1. Ir(111), with a quarter layer of O in fcc hollows (2×2), F atom (bonded to S; F-S 1.65 Å; one of 2 alike) of intact adsorbed SF4, coverage 0.98 per nm²: RPBE ΔSCF on r2SCAN+rVV10 geometries (remark: its lab check passed, but had no case like this; at best metastable, as a reacted form is lower) binding energy of the F 1s photoemission line (zero at the Fermi level, calibrated using one measured line) 684.73 eV
2. H₂S-covered zinc-blende ZnS(110) (one molecule per topmost Zn, degree of dissociation into SH and H equal to 1/3), those unreacted S-H bonds that were held in place (5 per cell) around the step S-H* + MoO2Cl2 → S-MoO2Cl* + HCl, cell area 1.2 nm²: finite-field PBEsol (remark: not checked against measurements; the product may have lower forms; each bond is taken as a local mode) combined infrared band strength of their stretches following the step, for polarisation normal to the surface 34 km/mol
3. 1T-HfS₂-monolayer-supported Nb4 cluster, minimum-energy piled-up or vertical arrangement: r2SCAN+rVV10 minimum intra-cluster Nb-Nb bond length 2.62 Å, distance to the nearest surface S atom 2.38 Å, sum of the Bader charges of the cluster atoms 2.47 e, net Hirshfeld spin moment of the cluster 1.2 μ_B, adhesion energy of the cluster to the support, without cluster relaxation energy (positive = attractive) 9.15 eV
4. (0001)-oriented beta-Si₃N₄ with surface concentrations of 6.0 NH₂/nm2 and 6.0 NH/nm2, reaction N-Zr(NEtMe)3* + NH3 + NH3 → N-Zr(NH2)(NEtMe)2* + HNEtMe + NH3 (co-reactant's ligand exchange; following N-H* + Zr(NEtMe)4 → N-Zr(NEtMe)3* + HNEtMe; the grafted Zr is bonded to one NH and one NH2 of the surface), 1.50 nm² supercell: HSE06-D3(BJ)//r2SCAN+rVV10 with a ωB97M-V cluster correction (remark: r2SCAN+rVV10 missed its lab check on barriers; a higher saddle may lie on the way) activation energy E_a measured from the adsorbed state 1.54 eV, relative energy of the TS (separated reactants = 0) 0.56 eV, reverse barrier from the adsorbed products 0.91 eV
5. the reaction SiH3CH3* → CH3* + SiH3* on Si-terminated C54-TiSi2(111) precovered with 10.3 CH3 per nm², 1.36 nm² cell: harmonic transition-state theory on r2SCAN+rVV10//rev-vdW-DF2 (remark: the same calculation in rev-vdW-DF2 missed its lab check on clean surfaces' barriers; the surface itself rearranges; the layer rearranges into a lower form than its reference; the layer has a lower arrangement that the search missed; counts from the reactant's rearranged layer; may include a further rebuilding of the surface; the barrier may be too low, as DFT didn't follow the whole path) decadic logarithm of the forward rate coefficient in s⁻¹ at 200 °C -19.6, decadic logarithm of the forward rate coefficient in s⁻¹ at 300 °C -14.0, decadic logarithm of the forward rate coefficient in s⁻¹ at 400 °C -10.0
6. amorphous indium gallium zinc oxide with an atomic ratio of In:Ga:Zn = 4:1:1, In atom (bonded to 6 O at 2.11 to 2.27 Å), pristine, quenched model 5: r²SCAN (remark: such values missed their lab check, which had only other elements; a learned potential made the glass; the sign means little, as η is near 1) ¹¹⁵In C_Q 131 MHz, quadrupolar asymmetry parameter η_Q 0.94
7. the reaction MoH2(Cp)* → MoH(Cp)* + H* on Mo(321): harmonic transition-state theory on RPBE//rev-vdW-DF2 decadic logarithm of the forward rate coefficient in s⁻¹ at 200 °C 10.6, decadic logarithm of the forward rate coefficient in s⁻¹ at 300 °C 11.1, decadic logarithm of the forward rate coefficient in s⁻¹ at 400 °C 11.4, log10 of the reverse reaction rate per site in s⁻¹ at unit coverages and 300 °C 8.9
8. 5-layer stack of H-MoTe2 in AbA CaC BcB CaC AbA stacking, sites labeled bottom to top, uppercase for anions and lowercase for cations: optB86b-vdW (remark: not checked against measurements) a (constrained to the monolayer lattice constant a_ML) 3.518 Å, electrostatic potential offset between vacuum plateaus (top minus bottom) 0.0 mV, out-of-plane 2D polarization (positive upward) 0.000 pC/m
9. tantalum disilicide (TaSi₂) (No. 180), one Cl atom captured by the Ta monovacancy: r²SCAN (remark: not checked against measurements) log₁₀ c_v for 50% Cl trapping at 100 °C (c_v in vacancies per host atom) -57.1, log₁₀ c_v for 50% Cl trapping at 400 °C (c_v in vacancies per host atom) -31.9, log₁₀ c_v for 50% Cl trapping at 800 °C (c_v in vacancies per host atom) -20.2
10. diamond cubic elemental silicon (No. 227), S_Si–As_Si complex, charge 0, spin 1/2, about Cs symmetry, nucleus: Si with 4 Si at 2.35 to 2.36 Å, 3.84 Å from the atom with the most spin, mean of 2 alike: HSE (remark: the cell is far too small for this state) net unpaired spin inside the atomic Voronoi polyhedron 0.009 electrons, s-orbital spin population in the atom's PAW sphere 0.002 electrons, N_p↑ − N_p↓ in the atom's PAW sphere 0.001 electrons
11. a-InGaO (In:Ga = 1:2), O atom (neighbours Ga at 1.84 Å (which has 4 O), Ga at 1.92 Å (3 O), In at 2.11 Å (5 O); 2.52 Å from the defect) at an O vacancy holding one H (charge -1; as H on metal; the missing O was bonded to 1 In and 2 Ga; nearest metals Ga at 1.8 Å, In at 2.1 Å, Ga at 2.4 Å, In at 3.0 Å and Ga at 3.6 Å): r2SCAN ΔSCF (remark: not checked against measurements; a learned potential made the glass; it may ionize in a larger cell; metals trap two of the electrons, and in HSE06 such forms are almost never as stable as charge +1; without the cell's charged background, about 0.2 eV higher per unit of positive charge) O 1s chemical shift in binding energy, referenced to the average of all O sites in the defect-free film 0.56 eV
12. α-cristobalite SiO₂(101) surface with 4.9 single silanol groups per nm², loss peak (mostly the antisymmetric Si-O stretch of O bonded to two Si) in the infrared difference spectrum (after less before, reacting groups only, field normal to the surface, 20 cm-1 line width) of the step O-SiMe3* + SiH2Cl2 → O-SiH2Cl* + SiMe3Cl (earlier: SiMe3(NMe2) binds at O-H and loses NMe2 as HNMe2), cell area 1.6 nm²: r2SCAN+rVV10 (remark: such values missed their lab check in r2SCAN+rVV10; the product may have lower forms) harmonic vibrational wavenumber ν̃ 1084 cm-1
13. cleavage of AlH(CH₃)₂* into Al(CH₃)₂* and H* on the (110) face of Al/Ni-terminated NiAl predosed with 1.2 iPr-dad per square nanometre, 1.64 nm² cell, iPr-dad: 1,4-diisopropyl-1,4-diazabutadiene: rev-vdW-DF2 (remark: this method missed its lab check on clean surfaces' barriers) transition-state energy relative to the adsorbed reactant 0.04 eV, E_TS − E(separately adsorbed products) 0.19 eV, transition-state energy referenced to the vapor-phase reactant -1.80 eV
14. reaction Ru(hfac)2(CO)2(g) + 3 O2(g) + 10/3 NH3(g) → Ru(s) + 12 CO(g) + 5/3 N2(g) + 12 HF(g), hfac: hexafluoroacetylacetonate: ωB97M(2) with measured sublimation enthalpies (remark: the same calculation in ωB97M-V missed its lab check) reaction enthalpy at 298 K -8.36 eV
15. reaction ScBr* + H* → Sc* + HBr* on Sc/Si-terminated ScSi(010) (axes c < a < b): harmonic transition-state theory on r2SCAN+rVV10//rev-vdW-DF2 (remark: the same calculation in rev-vdW-DF2 missed its lab check on barriers; the path's real top is probably higher; only an estimate, as no saddle converged) log10 of the reverse reaction rate per site in s⁻¹ at unit coverages and 300 °C 13.1
16. short-circuited VN(111)/wz-Ga₀.₆₇Sc₀.₃₃N(0001)/VN(111) heterostructure with each electrode terminated by its N plane, 8 cation layers, cation-ordered alloy with the minority species in zigzag chains, rocksalt-structured VN strained into lattice match with the film, sharp-interface monodomain model, layers indexed from the interface at the tail of P: r2SCAN+rVV10 (remark: not checked against measurements; an electrode reconstructed) average cation Bader charge in cation layer 7 1.70 e, average cation Bader charge in cation layer 8 1.72 e